DFT results

LiAc$_{4}$HgGe$_{2}$ in R$\bar{3}$m by r²SCAN -> cell parameter a 5.590 Å, cell parameter along the c axis 27.52 Å, mass per unit volume 8.435 g/cm3, nearest-neighbor distance averaged over all atoms 3.372 Å, shortest Ac–neighbor distance in the first coordination shell 3.345 Å, d$_{max}$ from Ac to its first coordination shell 3.965 Å